Calculated properties

formula & system & functional & remark & log10 of the frequency factor for reaction of the adsorbed molecule in s⁻¹ at 400 °C & log10 of the rate constant from the adsorbed state in s⁻¹ at 400 °C \\
\hline
amorphous HfO$_2$ with 6.7×10¹⁴ OH/cm² & reaction O-[C5H13O2Si]* + MoO2Cl2 → O-MoOCl2(O[C5H13O2Si])* at a full inhibitor layer of trimethoxy(propyl)silane (bound by Si(nPr)(OMe)3 + H* → SiC5H13O2* + CH4O; 2.5 per nm²), 10 Pa gas pressure, 1.19 nm² cell & transition-state theory on r²SCAN+rVV10 & not checked against measurements; an unconfirmed saddle; one patch of a glass that a learned potential made; with estimated vibrations & 11.7 & 4.5 \\